First-principles data

| Compound | Space group | Theory | Result |
|---|---|---|---|
| MnOs₂O₆ | #162 | r2SCAN+U | E(trial's own order) − E(lowest order found, collinear or not) 11.0 meV per magnetic atom; frozen-geometry noncollinear (NCL) energy gain 8.9 meV per magnetic atom; spin-spin angle θ_ij of the nearest noncollinear pair 95 °; noncollinear stabilization energy relative to the most stable collinear configuration 11.0 meV per magnetic atom; energy lowering from the most stable planar or collinear to a non-coplanar spin structure 0.0 meV per magnetic atom; stabilization energy of the lowest collinear or noncollinear state relative to the ferromagnet 214 meV per magnetic atom |
| Mn5Ga2O8 | I-42m | r2SCAN+U | E(trial's own order) − E(lowest order found, collinear or not) 8.7 meV per magnetic atom; frozen-geometry noncollinear (NCL) energy gain 9.5 meV per magnetic atom; spin-spin angle θ_ij of the nearest noncollinear pair 131 °; noncollinear stabilization energy relative to the most stable collinear configuration 8.7 meV per magnetic atom; energy lowering from the most stable planar or collinear to a non-coplanar spin structure 0.0 meV per magnetic atom; stabilization energy of the lowest collinear or noncollinear state relative to the ferromagnet 141 meV per magnetic atom |
| Mg3MnRu3Sb3O20 | Cmm2 | DFT (r2SCAN) | E(trial's own order) − E(lowest order found, collinear or not) 0.0 meV per magnetic atom; frozen-geometry noncollinear (NCL) energy gain 0.0 meV per magnetic atom; noncollinear stabilization energy relative to the most stable collinear configuration 0.0 meV per magnetic atom; energy lowering from the most stable planar or collinear to a non-coplanar spin structure 0.0 meV per magnetic atom; magnetisation with non-collinear order allowed 0.07 T; net magnetic moment per magnetic atom with unconstrained spin directions 0.49 μ_B |
| Fe3(PO4)(OH)6·3H2O | R3m | r2SCAN+U+rVV10 | E(trial's own order) − E(lowest order found, collinear or not) 12.7 meV per magnetic atom; frozen-geometry noncollinear (NCL) energy gain 12.8 meV per magnetic atom; spin-spin angle θ_ij of the nearest noncollinear pair 120 °; noncollinear stabilization energy relative to the most stable collinear configuration 11.9 meV per magnetic atom; energy lowering from the most stable planar or collinear to a non-coplanar spin structure 0.0 meV per magnetic atom; stabilization energy of the lowest collinear or noncollinear state relative to the ferromagnet 101 meV per magnetic atom |
| AgFeF₅ | #15 | r2SCAN+U | E(trial's own order) − E(lowest order found, collinear or not) 0.0 meV per magnetic atom; frozen-geometry noncollinear (NCL) energy gain 0.0 meV per magnetic atom; noncollinear stabilization energy relative to the most stable collinear configuration 0.0 meV per magnetic atom; energy lowering from the most stable planar or collinear to a non-coplanar spin structure 0.0 meV per magnetic atom; stabilization energy of the lowest collinear or noncollinear state relative to the ferromagnet 134 meV per magnetic atom; magnetisation with non-collinear order allowed 0.00 T |
| manganese monoxide (MnO) | #194 | r2SCAN+U | E(trial's own order) − E(lowest order found, collinear or not) 0.0 meV per magnetic atom; frozen-geometry noncollinear (NCL) energy gain 0.0 meV per magnetic atom; noncollinear stabilization energy relative to the most stable collinear configuration 0.0 meV per magnetic atom; energy lowering from the most stable planar or collinear to a non-coplanar spin structure 0.0 meV per magnetic atom; stabilization energy of the lowest collinear or noncollinear state relative to the ferromagnet 89 meV per magnetic atom; magnetisation with non-collinear order allowed 0.00 T |
| copper(II) metasilicate (CuSiO₃) | #51 | r2SCAN+U+rVV10 | E(trial's own order) − E(lowest order found, collinear or not) 0.0 meV per magnetic atom; frozen-geometry noncollinear (NCL) energy gain 0.0 meV per magnetic atom; noncollinear stabilization energy relative to the most stable collinear configuration 0.0 meV per magnetic atom; energy lowering from the most stable planar or collinear to a non-coplanar spin structure 0.0 meV per magnetic atom; stabilization energy of the lowest collinear or noncollinear state relative to the ferromagnet 2 meV per magnetic atom; magnetisation with non-collinear order allowed 0.00 T |
| iron trifluoride (FeF₃) | #141 | r2SCAN+U | E(trial's own order) − E(lowest order found, collinear or not) 12.0 meV per magnetic atom; frozen-geometry noncollinear (NCL) energy gain 12.5 meV per magnetic atom; spin-spin angle θ_ij of the nearest noncollinear pair 144 °; noncollinear stabilization energy relative to the most stable collinear configuration 12.0 meV per magnetic atom; energy lowering from the most stable planar or collinear to a non-coplanar spin structure 0.0 meV per magnetic atom; stabilization energy of the lowest collinear or noncollinear state relative to the ferromagnet 155 meV per magnetic atom |
| MgMoO₃ | #63 | r2SCAN+U | E(trial's own order) − E(lowest order found, collinear or not) 0.0 meV per magnetic atom; frozen-geometry noncollinear (NCL) energy gain 0.0 meV per magnetic atom; noncollinear stabilization energy relative to the most stable collinear configuration 0.0 meV per magnetic atom; energy lowering from the most stable planar or collinear to a non-coplanar spin structure 0.0 meV per magnetic atom; stabilization energy of the lowest collinear or noncollinear state relative to the ferromagnet 39 meV per magnetic atom; magnetisation with non-collinear order allowed 0.00 T |
| Mn2PN3 | Cmc21 | DFT (r2SCAN) | E(trial's own order) − E(lowest order found, collinear or not) 0.5 meV per magnetic atom; frozen-geometry noncollinear (NCL) energy gain 0.0 meV per magnetic atom; spin-spin angle θ_ij of the nearest noncollinear pair 150 °; noncollinear stabilization energy relative to the most stable collinear configuration 0.5 meV per magnetic atom; energy lowering from the most stable planar or collinear to a non-coplanar spin structure 0.0 meV per magnetic atom; stabilization energy of the lowest collinear or noncollinear state relative to the ferromagnet 315 meV per magnetic atom |
| Na₃FeSc₂Ir₂O₉ | #187 | DFT (r2SCAN) | E(trial's own order) − E(lowest order found, collinear or not) 17.2 meV per magnetic atom; frozen-geometry noncollinear (NCL) energy gain 26.4 meV per magnetic atom; spin-spin angle θ_ij of the nearest noncollinear pair 120 °; noncollinear stabilization energy relative to the most stable collinear configuration 17.2 meV per magnetic atom; energy lowering from the most stable planar or collinear to a non-coplanar spin structure 0.0 meV per magnetic atom; stabilization energy of the lowest collinear or noncollinear state relative to the ferromagnet 346 meV per magnetic atom |
| K₈Os₃Nb₅O₂₄ | #139 | DFT (r2SCAN) | E(trial's own order) − E(lowest order found, collinear or not) 27.3 meV per magnetic atom; frozen-geometry noncollinear (NCL) energy gain 21.2 meV per magnetic atom; spin-spin angle θ_ij of the nearest noncollinear pair 135 °; noncollinear stabilization energy relative to the most stable collinear configuration 20.7 meV per magnetic atom; energy lowering from the most stable planar or collinear to a non-coplanar spin structure 0.0 meV per magnetic atom; stabilization energy of the lowest collinear or noncollinear state relative to the ferromagnet 190 meV per magnetic atom |